DFT results

Formula & Space group & Case & Method & Remark & Result \\
\hline
Si$_{0.75}$Ge$_{0.25}$(110)/SiO$_2$ interface with Si$_{0.75}$Ge$_{0.25}$ pseudomorphically strained to Si & - & Si dangling bond (backed by three Si, a centre of the Pb family) near the interface, 0.9 Å into the Si0.75Ge0.25 from interface 1, total charge 0, reaction: Si• + NH3 → Si-NH2 + H & DFT-r2SCAN & one path at one site in one model; the bonds that change differ from those named; the released atom ends up bonded, not free; not checked against measurements & E$_{TS}$ − E(DB⁰) − E(NH$_3$, gas) 0.74 eV \\
aluminum nitride (AlN) & - & $\mathrm{O_{N}}$-$\mathrm{Si_{Al}}$ associate, charge +1, spin 1/2, about Cs symmetry, nucleus: Al with 4 N at 1.87 to 1.92 Å, 3.02 Å from the atom with the most spin, mean of 2 alike & DD-PBE0 on HSE06 geometries & this charge is never the stable one & ²⁷Al nuclear quadrupole coupling constant (NQCC) 4.20 MHz; N↑ − N↓ in the atom's Voronoi cell 0.013 electrons \\
W & Im$\bar{3}$m & ordered Sc-for-W substitution (1 per 16 W sites), uncharged W$_{15}$Sc ordered cell, symmetry Pm-3m, pulled along [100] under uniaxial stress & DFT-PBEsol & not checked against measurements; earlier instabilities weren't tested; too small to tell from the k-mesh's error & change in ideal tensile strength relative to the pure host -1.0 % \\
CCHCHCHCCHCHC* on Pt(111) & - & - & RPBE//rev-vdW-DF2 & the same calculation in rev-vdW-DF2 missed its lab check & formation energy referenced to gas-phase CH$_4$ and H$_2$ 11.35 eV \\
the reaction SiCl3CH3* → SiCl2CH3* + Cl* on Ni/Si-terminated NiSi(010) (axes b < a < c) & - & - & RPBE//rev-vdW-DF2 & not checked against measurements & ΔE of reaction with adsorbates at infinite separation -0.68 eV \\
the gas-phase abstraction In(CH3)3 + CF3 → In(CH2)(CH3)2 + CHF3 & - & - & ωB97X-D3(BJ) & - & entropy of reaction at 298 K and 1 bar 0.7 J/(mol K); ZPE contribution to the enthalpy of reaction 1.3 kJ/mol \\
mono-H-terminated Ge(111), one H per top-layer Ge & - & etch step (*Ge)Si(OH)3 + H(g) → *Ge• + SiH(OH)3(g) (H• breaking the last Si-Ge back bond, from the Si side), 1.25 nm² surface cell & r2SCAN+rVV10 & not checked against measurements & ΔE$_r$ from isolated reactants to desorbed products -1.13 eV; energy of the adsorbed products relative to the separated reactants, before desorption -1.38 eV; ΔE$_{des}$ of the gaseous product 0.25 eV \\
amorphous Al2O3 with 7.2 OH per nm² & - & Cl atom (bonded to Ta) of intact adsorbed TaCl5, coverage 0.90 per nm² & PBEsol ΔSCF on r2SCAN+rVV10 geometries & not checked against measurements; one small patch, and a learned potential made the glass; the surface is metastable, as it has a lower form; a bond of the surface opens & Cl 2p3/2 binding energy shift with respect to the mean Cl bonded to Ta in the free TaCl$_5$ molecule (5 atoms) -3.22 eV \\